Computed values

bare monoclinic ZrO2(-111), Cl atom (bonded to Zr of the surface) of reacted HCl (split into Cl (on Zr) and H (on O)), coverage 0.75 per nm²
functional: r2SCAN+rVV10
remark: other products may be lower
bond length Cl-Zr (to the surface): 2.59 Å
height above the adsorbate-free surface's top heavy atom: 0.9 Å

amorphous SiO$_2$ with 4.1 Si-CH$_3$ groups/nm², Cl atom (in Cl3Zr; bonded to Zr; one of 3 alike) of reacted ZrCl4 (split into Cl3Zr (on O) and Cl (on Si)), adsorbed at an areal density of 0.69/nm²
functional: r2SCAN+rVV10
remark: one small patch, and a learned potential made the glass; other products may be lower
bond length Cl-Zr: 2.35 Å
height above the adsorbate-free surface's top heavy atom: 2.1 Å

H-terminated Si(100)-(2×1) (one H per dimer atom), Cl atom (in Cl3Zr; bonded to Zr; one of 3 alike) of the adsorbed product of the step Si-H* + ZrCl4 → Si-ZrCl3* + HCl, adsorbed at an areal density of 0.85/nm²
functional: r2SCAN+rVV10
remark: the product may have lower forms
bond length Cl-Zr: 2.33 Å
height above the adsorbate-free surface's top heavy atom: 3.0 Å

clean CoSi$_2$(111) with the surface stacking sequence Si/Co/Si, Cl atom (in Cl3Zr; bonded to Zr, and to Si of the surface; one of 2 alike) of reacted ZrCl4 (split into Cl3Zr (on Co and Si) and Cl (on Co and Si)), adsorbed at an areal density of 0.91/nm²
functional: r2SCAN+rVV10
remark: other products may be lower
bond length Cl-Zr: 2.56 Å
bond length Cl-Si (to the surface): 2.30 Å
height above the adsorbate-free surface's top heavy atom: 2.2 Å

clean (010) face of orthorhombic NiSi (Pnma, shortest axis b), Cl atom (bonded to Zr) of intact adsorbed ZrCl4, adsorbed at an areal density of 0.89/nm²
functional: r2SCAN+rVV10
remark: the thin slab distorts; the surface is metastable, as it has a lower form; a bond of the surface opens
bond length Cl-Zr: 2.40 Å
height above the adsorbate-free surface's top heavy atom: 2.5 Å